At the r²SCAN+rVV10 level, orthorhombic BiCs2Te3 (Cmcm) shows a colour CIELAB (L*) of 60, a colour CIELAB (a*) of 16, a colour CIELAB (b*) of -6 and a colour CIELAB (C*) of 17.

At the r2SCAN level, tetragonal Cu2AgCaF8 (I-4) shows a density of 4.65 g/cm³.

According to r2SCAN, orthorhombic ordered Hf0.5Ti0.5Pt (Amm2) has an elastic constant (C44) of 25.1 GPa, an elastic constant (C55) of 88.1 GPa and an elastic constant (C66) of 106 GPa.

At the r2SCAN level, tetragonal GaIn2Au4Ba2 (I4/mmm) shows a plasma frequency of 4.96 eV, a rms Fermi velocity of 7.73 ×10⁵ m/s, a resistivity times mean free path of 16.6 ×10⁻¹⁶ Ω m², a lowest plasma frequency of 4.83 eV, a highest plasma frequency of 5.20 eV and a resistivity times mean free path along best axis of 14.7 ×10⁻¹⁶ Ω m².

Experimentally, V2O5 (Pmmn) has a bulk modulus of 50 GPa. At the r²SCAN+rVV10 level, monoclinic V2O5 (C2/m) shows a gap slope with pressure of -75.5 meV/GPa, a calculated gap slope with log volume of 3.60 eV, a calculated least direct gap slope with log volume of 2.04 eV and a hydrostatic bulk modulus of 47.7 GPa.

At the r²SCAN+rVV10 level, Tl2PaSn2S6 (C2/m) shows a states at the Fermi level per eV per atom of its element (S 3p) of 0.34.

According to r2SCAN, CaCo3B2 (P6/mmm) has an energy of formation of -0.21 eV per atom.

At the r²SCAN+U level, Cu2PtO5 (C2/c) shows a resistivity times mean free path along worst axis of 543 ×10⁻¹⁶ Ω m².

At the r2SCAN level, triclinic TlH2PO4 (P-1) shows an electron mass (at 4° from b) of 0.48 m_e and an electron mass (at 4° from a) of 1.1 m_e.

According to r2SCAN, YAu2Zn2Ga (P-3m1) has a calculated band gap of 0.00 eV.

According to r2SCAN, MgGa2TiO6 (R3) has a distance to the next valence band of 0.00 eV.

At the HSE06 level, monoclinic AuBa2As2 (C2/m) shows a calculated band gap of 0.00 eV.